Calculated properties

Crystal; System; Theory; Remark; Result
(111)-oriented silicon with its outermost atoms capped 1:1 by CH3; "surface Si atom (bonded to 4 Si; 2.7 Å below the surface's top heavy atom; one of 9 alike)"; r²SCAN on r²SCAN+rVV10 geometries; -; "Si Bader charge (ground state) -0.14 e; final-state partial charge on Si from Bader analysis, including the charge of the core hole -1.56 e"
Ir(111) with a quarter monolayer of O adsorbed at fcc hollows in a (2×2) pattern; "Si atom (in HISi; bonded to H and I, and to O and Ir of the surface) of reacted SiH2I2 (split into HISi (on Ir and O), OH (with O from the slab, with no bond to the surface) and I (on Ir)), at a coverage of 0.98/nm²"; r²SCAN on r²SCAN+rVV10 geometries; other products may be lower; "Si Bader charge (ground state) 2.36 e; final-state partial charge on Si from Bader analysis, including the charge of the core hole 1.43 e; Bader electron gain ΔN of the adsorbate in response to core ionization (overestimates the transferred charge) 1.43"
zinc blende SiGe; V_Si–P_Ge complex, an ordered alloy, charge +1, atom: Si with 1 P at 2.29 Å and 3 Ge at 2.39 to 2.42 Å, 2.3 Å from the defect; r²SCAN; -; "net Bader charge on Si in the ground state 0.71 e; Δq_Bader(Si) relative to the pristine bulk 0.36 e"
alpha-quartz silica; F_i–S_O complex, defect charge of -1; r²SCAN; -; "atoms-in-molecules (AIM) charge of one silicon atom 0.3 Å from the defect's center 3.19 e; atoms-in-molecules (AIM) charge of one oxygen atom 1.6 Å from the defect's center -1.61 e; atoms-in-molecules (AIM) charge of one oxygen atom 1.7 Å from the defect's center -1.62 e; atoms-in-molecules (AIM) charge of one oxygen atom 1.8 Å from the defect's center -1.61 e; atoms-in-molecules (AIM) charge of one silicon atom 3.0 Å from the defect's center 3.22 e; atoms-in-molecules (AIM) charge of one silicon atom 3.1 Å from the defect's center 3.22 e"
gaseous silicon difluoride (SiF2); Si atom (bonded to 2 F), isolated molecular species; r²SCAN on r²SCAN+rVV10 geometries; -; "Si Bader charge (ground state) 1.70 e; final-state partial charge on Si from Bader analysis, including the charge of the core hole 2.27 e"
hydroxylated (001) surface of monoclinic HfO2 with 7.6 bridging OH groups per nm²; "Si atom (in C3H9Si; bonded to 3 C, and to O of the surface) of reacted SiMe3Cl (split into C3H9Si (on O) and Cl (on Hf)), at a coverage of 0.95/nm²"; r²SCAN on r²SCAN+rVV10 geometries; other products may be lower; "Si Bader charge (ground state) 2.88 e; final-state partial charge on Si from Bader analysis, including the charge of the core hole 2.09 e; Bader electron gain ΔN of the adsorbate in response to core ionization (overestimates the transferred charge) 0.26"
β-silicon nitride; Ge_N defect, charge +1, on the N site with 3 Si at 1.73 Å, atom: Si with 3 N at 1.70 to 1.72 Å and 1 Ge at 2.19 Å, 2.2 Å from the defect; r²SCAN; -; "net Bader charge on Si in the ground state 2.89 e; Δq_Bader(Si) relative to the pristine bulk -0.22 e"
bare RuAl(110) surface; Si atom (bonded to 3 H and N) of intact adsorbed SiH3(NiPr2), at a coverage of 1.00/nm²; r²SCAN on r²SCAN+rVV10 geometries; at best metastable, as a reacted form is lower; Si Bader charge (ground state) 2.73 e
hydroxylated (0001) slab of wurtzite ZnO (bridging OH: 5.6 nm⁻²); "Si atom (in Cl3Si; bonded to 3 Cl, and to O of the surface) of reacted SiCl4 (split into Cl3Si (on O) and Cl (on Zn)), at a coverage of 0.92/nm²"; r²SCAN on r²SCAN+rVV10 geometries; "the slab has an unscreened polarization field; other products may be lower"; "Si Bader charge (ground state) 2.98 e; final-state partial charge on Si from Bader analysis, including the charge of the core hole 2.62 e; Bader electron gain ΔN of the adsorbate in response to core ionization (overestimates the transferred charge) 0.33"
pristine α-Al2O3(0001); "Si atom (bonded to 3 H and N; one of 2 alike) of intact adsorbed trisilylamine, at a coverage of 0.73/nm²"; r²SCAN on r²SCAN+rVV10 geometries; at best metastable, as a reacted form is lower; "Si Bader charge (ground state) 2.73 e; final-state partial charge on Si from Bader analysis, including the charge of the core hole 2.01 e; Bader electron gain ΔN of the adsorbate in response to core ionization (overestimates the transferred charge) 0.12"
4H-silicon carbide; V_C–B_C complex, 4H polytype, -1 charge state, C site with 4 Si neighbors at 1.89 Å; r²SCAN; -; "atoms-in-molecules (AIM) charge of one silicon atom 1.2 Å from the defect's center 1.80 e; average partial charge from Bader analysis of 2 silicon atoms 2.3 Å away from the defect center 1.96 e; average partial charge from Bader analysis of 2 silicon atoms 2.5 Å away from the defect center 2.55 e; atoms-in-molecules (AIM) charge of one carbon atom 2.7 Å from the defect's center -2.74 e; average partial charge from Bader analysis of 3 carbon atoms 2.8 Å away from the defect center -2.75 e; atoms-in-molecules (AIM) charge of one silicon atom 3.1 Å from the defect's center 1.88 e"
pristine NiSi(010) in the Pnma setting with b as the smallest lattice parameter; Si atom (bonded to 2 H and N, and to Ni of the surface) of intact adsorbed trisilylamine, at a coverage of 0.89/nm²; r²SCAN on r²SCAN+rVV10 geometries; "the thin slab distorts; the surface is metastable, as it has a lower form; partly dissociated, with a bond stretched by over 18%; at best metastable, as a reacted form is lower"; "Si Bader charge (ground state) 2.25 e; final-state partial charge on Si from Bader analysis, including the charge of the core hole 1.35 e; Bader electron gain ΔN of the adsorbate in response to core ionization (overestimates the transferred charge) 1.14"